compound  space group  system  theory  result
monoclinic GdScTa2B6  Pm, No. 6  -  r2SCAN  shear modulus 162 GPa; Young's modulus 380 GPa
hexagonal CaGa2P2  P6_3/mmc, No. 194  -  HSE06  calculated band gap 0.76 eV
orthorhombic RbIrTaO6  Imm2, No. 44  -  r2SCAN+rVV10  density 6.80 g/cm³; energy above competing phases 27 meV/atom; cohesive energy 5.68 eV/atom
orthorhombic MgCoSi  Pnma, No. 62  -  derived from the RPA on formation and cohesion (on PBEsol's orbitals)  formation energy per Mg atom by the RPA -1.00 eV
monoclinic NaP (sodium monophosphide)  P2_1/c, No. 14  -  PBE  calculated least direct gap 0.87 eV
monoclinic MnW4I14  Cm, No. 8  -  r2SCAN+U+rVV10  net magnetic moment 0.00 μB/atom
rhombohedral Cs2TiW3O12  R-3m, No. 166  -  r2SCAN  density 6.48 g/cm³; cohesive energy 6.12 eV/atom
NaRh4S8  R3m  -  r2SCAN  density 4.05 g/cm³; energy above competing phases 139 meV/atom; cohesive energy 4.12 eV/atom; states at Fermi level 0.76 per eV per atom
cubic LiSr2NiO6  Fm-3m, No. 225  -  r2SCAN  formation energy -1.72 eV/atom
hexagonal LuYF6  P-6m2, No. 187  -  HSE06  calculated least direct gap 9.97 eV
NaSrP  P-62m  -  r2SCAN  formation energy -0.99 eV/atom
Ti4Se5  P-1  no spin  r2SCAN  volume 19.2 Å³/atom
tetragonal Tl4WO5  I-4, No. 82  -  r2SCAN  volume 22.6 Å³/atom
NbNI  P4/nmm  -  HSE06  calculated band gap 0.00 eV
monoclinic AgHgMnI5  P2_1, No. 4  transition: Néel  r2SCAN linear response, Monte Carlo  Néel temperature by linear response 55 K
monoclinic Cs2BeSiO4  Cm, No. 8  -  r2SCAN+rVV10  net magnetic moment 0.00 μB/atom